{"compound": "ZnO (P63mc) with Sc on 1.39% of the Zn sites (5.9×10²⁰ cm⁻³)", "system": "periodic array of neutral dopants, at the undoped r2SCAN lattice, no spin-orbit coupling", "method": "LAK on r²SCAN geometries", "remark": "the same calculation in HSE06 missed its lab check", "ΔEBM (pristine host, rigid-band model, equal electron density) [eV]": 0.923, "optical effective mass of the undoped host in the rigid-band approximation at the same electron concentration [m_0]": 0.398, "unscreened intraband plasma energy ħω_p of the dopant-free host with the Fermi level rigidly shifted to the same electron density [eV]": 1.43}
{"compound": "diamond-structure Ge (Fd-3m) in which Be replaces 1.56% of the atoms (N_Be = 6.8×10²⁰ cm⁻³)", "system": "periodic neutral impurities, r2SCAN lattice of the undoped host, spin-orbit coupling neglected, conduction band minimum taken at the L point", "method": "HSE06 on r²SCAN geometries", "remark": "this method missed its lab check", "doping-induced increase in optical bandgap [eV]": 0.847, "m*h,opt [m_0]": 0.314, "intraband plasma frequency [eV]": 2.45}
{"compound": "GaSb (F-43m) at a substitutional Sn doping level of 5.5×10²⁰ cm⁻³ (Sb-site dopant fraction x = 3.12%)", "system": "ordered neutral dopants, r2SCAN+rVV10 lattice parameters of the pristine host, spin-orbit coupling neglected", "method": "LAK on r²SCAN geometries", "remark": "the same calculation in HSE06 missed its lab check", "rigid-band blue shift of the absorption edge of the undoped host at the same hole density [eV]": 0.471, "optical effective mass of the undoped host at the same hole concentration in the rigid-band approximation [m_0]": 0.325, "unscreened plasma energy of the undoped host in the rigid-band approximation at the same hole concentration [eV]": 1.53}
{"compound": "ZnTe (F-43m) with 6.25% of the Te atoms replaced by As (1.1×10²¹ cm⁻³)", "system": "ordered neutral dopants, r2SCAN+rVV10 lattice parameters of the pristine host, spin-orbit coupling neglected", "method": "r2SCAN", "remark": "the same calculation in HSE06 missed its lab check", "rigid-band blue shift of the absorption edge of the undoped host at the same hole density [eV]": 0.454, "optical effective mass of the undoped host at the same hole concentration in the rigid-band approximation [m_0]": 0.543, "unscreened plasma energy of the undoped host in the rigid-band approximation at the same hole concentration [eV]": 1.68}
{"compound": "wurtzite CdS (P63mc) with In on 6.25% of the Cd sites (1.2×10²¹ cm⁻³)", "system": "periodic array of neutral dopants, at the undoped r2SCAN+rVV10 lattice, no spin-orbit coupling", "method": "r2SCAN", "remark": "the same calculation in HSE06 missed its lab check", "ΔEBM (pristine host, rigid-band model, equal electron density) [eV]": 1.576, "optical effective mass of the undoped host in the rigid-band approximation at the same electron concentration [m_0]": 0.508, "unscreened intraband plasma energy ħω_p of the dopant-free host with the Fermi level rigidly shifted to the same electron density [eV]": 1.84}
{"compound": "ZnTe (F-43m) with 6.25% of the Zn atoms replaced by Li (1.1×10²¹ cm⁻³)", "system": "ordered neutral dopants, r2SCAN+rVV10 lattice parameters of the pristine host, spin-orbit coupling neglected", "method": "r2SCAN", "remark": "the same calculation in HSE06 missed its lab check", "rigid-band blue shift of the absorption edge of the undoped host at the same hole density [eV]": 0.454, "optical effective mass of the undoped host at the same hole concentration in the rigid-band approximation [m_0]": 0.543, "unscreened plasma energy of the undoped host in the rigid-band approximation at the same hole concentration [eV]": 1.68}
{"compound": "InAs (F-43m) at a substitutional Mn doping level of 5.6×10²⁰ cm⁻³ (In-site dopant fraction x = 3.12%)", "system": "ordered neutral dopants, r2SCAN+rVV10 lattice parameters of the pristine host, spin-orbit coupling neglected", "method": "LAK on r²SCAN geometries", "remark": "the same calculation in HSE06 missed its lab check", "rigid-band blue shift of the absorption edge of the undoped host at the same hole density [eV]": 0.353, "optical effective mass of the undoped host at the same hole concentration in the rigid-band approximation [m_0]": 0.490, "unscreened plasma energy of the undoped host in the rigid-band approximation at the same hole concentration [eV]": 1.25}
{"compound": "I-doped SnO₂ (P42/mnm, 3.12% of O sites substituted, 1.7×10²¹ cm⁻³)", "system": "periodic array of neutral dopants, undoped r2SCAN lattice, site symmetry m, no SOC", "method": "r2SCAN", "remark": "the same calculation in HSE06 missed its lab check; the host is distorted throughout the cell; another form is close in energy, and other methods may prefer it", "ΔEBM (pristine host, rigid-band model, equal electron density) [eV]": 1.818, "optical effective mass of the undoped host in the rigid-band approximation at the same electron concentration [m_0]": 0.454, "unscreened intraband plasma energy ħω_p of the dopant-free host with the Fermi level rigidly shifted to the same electron density [eV]": 2.29}